Q: What does DFT-r2SCAN give for PdPt2Ag12Au21 (space group P-1)?
A: The magnetic moment is 0.0 μB/atom.

Q: What does DFT-r2SCAN give for Lu$_{3}$Cu$_{5}$In$_{2}$O$_{10}$ (space group C2/m)?
A: The density is 7.16 g/cm³, the energy above competing phases is 46 meV/atom and the cohesive energy is 5.31 eV/atom.

Task: estimate the r2SCAN+U+rVV10 result for CuReO$_{4}$ (space group Cmcm).
Answer: volume 13 Å³/atom

Task: estimate the DFT-r2SCAN result for Co$_{3}$Si(20$\bar{2}$1) (space group P6$_{3}$/mmc).
Answer: surface energy 2.0 J/m2

Q: What does DFT-r2SCAN give for V$_{2}$W$_{10}$N$_{13}$ (space group P4/mbm)?
A: The volume is 11 Å³/atom.

Q: What does DFT-r2SCAN give for Mg10Hg2B18O39 (space group P3m1)?
A: The calculated band gap is 3.7 eV.

Task: estimate the DFT-r2SCAN result for CoGaAl (space group Pnma).
Answer: volume 15 Å³/atom

Task: estimate the DFT-r2SCAN result for HfNi$_{3}$ (space group Pm$\bar{3}$m).
Answer: density 11.67 g/cm³, energy above competing phases 34 meV/atom, cohesive energy 5.55 eV/atom and states at Fermi level 0.15 per eV per atom

Q: What does r2SCAN+rVV10 give for Nb$_{3}$W$_{2}$Si$_{3}$C(111) (space group P4/mmm)?
A: The work function is 4.5 eV.

Q: What does DFT-HSE06 give for Sr$_{2}$MnGeO$_{6}$ (space group Fm$\bar{3}$m)?
A: The calculated least direct gap is 1.79 eV.

Q: What does r2SCAN+rVV10 give for CsRhTe$_{2}$ (space group R$\bar{3}$m)?
A: The shear modulus is 25 GPa and the Young's modulus is 65 GPa.

Q: What does DFT-r2SCAN give for TaW$_{3}$B$_{4}$(112) (space group Cm) (remark: on the TaWB2 side of (112), with the saddle 0.12 eV below the gas)?
A: The barrier to splitting gaseous NH3 in r2SCAN is 0.00 eV.

Task: estimate the DFT-r2SCAN result for ZnCo$_{2}$N$_{2}$ (space group P$\bar{3}$m1).
Answer: shear modulus 72 GPa and Young's modulus 194 GPa

Task: estimate the DFT-r2SCAN result for GePoO$_{4}$ (space group I4$_{1}$/amd).
Answer: calculated band gap 3.7 eV

Q: What does DFT-r2SCAN give for VReFeSi(311) (space group F$\bar{4}$3m) (spin-unpolarized)?
A: The surface energy is 3.4 J/m2.

Task: estimate the DFT-r2SCAN result for Ni$_{5}$SiBi (space group I4/mmm) (remark: the magnetic order is undecided).
Answer: magnetic moment 0.1 μB/atom

Q: What does r2SCAN+rVV10 give for NaOH·H$_{2}$O (space group Pbca)?
A: The shear modulus is 14 GPa and the Young's modulus is 37 GPa.

Q: What does DFT-r2SCAN give for LaAlBr$_{6}$ (space group P4$_{1}$22)?
A: The density is 2.75 g/cm³, the energy above competing phases is 43 meV/atom and the cohesive energy is 3.69 eV/atom.

Task: estimate the DFT-r2SCAN result for CaZn$_{3}$Ti$_{4}$O$_{12}$ (space group Im$\bar{3}$).
Answer: calculated band gap 2.4 eV

Task: estimate the r2SCAN+rVV10 result for CuGaTe$_{2}$ (space group Pna2$_{1}$).
Answer: formation energy -0.3 eV/atom
Experiment gives CuGaTe2 (I-42d) a formation enthalpy of -168.2 kJ/mol.

Task: estimate the DFT-r2SCAN result for Ti6Fe7Al16 (space group Fm-3m).
Answer: volume 14 Å³/atom

Q: What does DFT-r2SCAN give for SiSe$_{2}$ (space group P4$_{2}$/nmc)?
A: The shear modulus is 14 GPa and the Young's modulus is 35 GPa.

Task: estimate the r2SCAN+rVV10 result for In$_{2}$ZrSe$_{2}$ (space group P$\bar{3}$m1).
Answer: volume 26 Å³/atom

Task: estimate the an optimally tuned hybrid (PBE-based) result for K3SbS3 (space group P213).
Answer: tuned share of exact exchange at short range 35.7 % and spread of the Wannier function that it's tuned on 4.79 Å²